Nb2CN(110) surface (space group Cmc2_1, #36), 12.4 Å film | HSE06 hybrid DFT (remark: doubtful: it includes the strain energy of another functional's geometry) | surface energy 2.7 J/m²
PdFeYSi2(100) surface (space group I-4m2, #119), 7.9 Å film | r2SCAN meta-GGA (remark: doubtful: it includes the strain energy of another functional's geometry) | surface energy 1.8 J/m²
Sn2Pb3Se5(100) surface (space group Immm, #71), 8.5 Å film | r²SCAN+rVV10 | surface energy 0.4 J/m²
InCoTi2(100) surface (space group C2/m, #12), 6.2 Å film | DFT-LDA (remark: doubtful: it includes the strain energy of another functional's geometry) | surface energy 1.9 J/m²
Ru6TaHf5(001) surface (space group Immm, #71), 6.8 Å film | HSE06 hybrid DFT (remark: doubtful: it includes the strain energy of another functional's geometry) | surface energy 2.5 J/m²
GaAu5Sr(100) surface (space group I-4m2, #119), 10.7 Å film | PET-OMat-S (machine-learned potential) | surface energy 0.7 J/m²
AlRuCrHf(110) surface (space group F-43m, #216), 11.0 Å film | r²SCAN+SOC (remark: doubtful: it includes the strain energy of another functional's geometry) | surface energy 2.4 J/m²
Zr2Ni2Au (space group P4/mbm), (101) surface, 10.4 Å film | HSE12s (remark: doubtful: it includes the strain energy of another functional's geometry) | surface energy 2.0 J/m²
BiY2SbO8(010) surface (space group Cmmm, #65), 3.6 Å film | HSE06 hybrid DFT | surface energy 0.9 J/m²
HfCs2Cl4Br2(100) surface (space group C2/m, #12), 6.4 Å film | DFT (PBEsol) | surface energy 0.1 J/m²
WZnAl2 (space group I-4m2), (100) surface, 9.2 Å film | DFT-LDA (remark: doubtful: it includes the strain energy of another functional's geometry) | surface energy 2.5 J/m²
ZnRh2Sr(10-10) surface (space group R-3m, #166), 7.6 Å film | HSE06 hybrid DFT (remark: doubtful: it includes the strain energy of another functional's geometry) | surface energy 1.3 J/m²
BaSrPt2Ga2 (space group P-3m1), (11-20) surface, 10.9 Å film | optB88-vdW (remark: doubtful: it includes the strain energy of another functional's geometry) | surface energy 0.9 J/m²
Ni4PtFeMn4(110) surface (space group P4/m, #83), 18.8 Å film | WC (remark: doubtful: it includes the strain energy of another functional's geometry) | surface energy 2.5 J/m²
Ti4C2GeSn(11-20) surface (space group P-6m2, #187), 7.8 Å film | DFT (PBEsol) | surface energy 2.4 J/m²
Cu2Ag3(110) surface (space group P4mm, #99), 4.0 Å film | DFT (PBEsol) | surface energy 1.3 J/m²
Bi2InY(110) surface (space group P4/mmm, #123), 8.8 Å film | DFT-LDA (remark: doubtful: it includes the strain energy of another functional's geometry) | surface energy 0.6 J/m²
titanium monosilicide(010) surface (space group Cmcm, #63), 14.0 Å film | DFT (PBEsol) | surface energy 2.2 J/m²
TaAlSi (space group P3212), (0001) surface, 9.0 Å film | HSE06 hybrid DFT (remark: doubtful: it includes the strain energy of another functional's geometry) | surface energy 2.2 J/m²
In2PdPtBa(100) surface (space group P4/nmm, #129), 9.5 Å film | r²SCAN+SOC (remark: doubtful: it includes the strain energy of another functional's geometry) | surface energy 0.8 J/m²
Al2GaInP4(100) surface (space group I-42m, #121), 5.6 Å film | optB88-vdW (remark: doubtful: it includes the strain energy of another functional's geometry) | surface energy 1.0 J/m²
GaInAuCa(100) surface (space group C2/m, #12), 10.4 Å film | HSEsol+SOC (remark: doubtful: it includes the strain energy of another functional's geometry) | surface energy 0.8 J/m²
Cd5HgTe6 (space group C2), (100) surface, 6.9 Å film | r2SCAN meta-GGA | surface energy 0.3 J/m²
GaPd8Te2(010) surface (space group P-1, #2), 12.0 Å film | PET-OMAD-S (machine-learned potential) | surface energy 1.0 J/m²
HfAuZn4 (space group P6/mmm), (11-20) surface, 8.6 Å film | DFT (PBEsol) | surface energy 1.4 J/m²
Ga3CuGd(100) surface (space group I4mm, #107), 8.2 Å film | HSE12 (remark: doubtful: it includes the strain energy of another functional's geometry) | surface energy 1.2 J/m²
Ga5CoIr6(001) surface (space group Immm, #71), 6.4 Å film | MACE-MPA-0 (machine-learned potential) | surface energy 1.4 J/m²
AgMg2BaSi(100) surface (space group I4mm, #107), 6.8 Å film | DFT-LDA (remark: doubtful: it includes the strain energy of another functional's geometry) | surface energy 1.0 J/m²
PdSnSe2 (space group R-3m), (11-20) surface, 5.9 Å film | HSE06 hybrid DFT (remark: doubtful: it includes the strain energy of another functional's geometry) | surface energy 0.3 J/m²
Al5Ni2RuTi2(101) surface (space group P4/mmm, #123), 11.4 Å film | r2SCAN meta-GGA | surface energy 2.4 J/m²
CsK2AsO4 (space group I-42m), (100) surface, 15.9 Å film | DFT-LDA (remark: doubtful: it includes the strain energy of another functional's geometry) | surface energy 0.4 J/m²
NiCo5Ir(100) surface (space group I4mm, #107), 3.8 Å film | MACE-MPA-0 (machine-learned potential) | surface energy 2.5 J/m²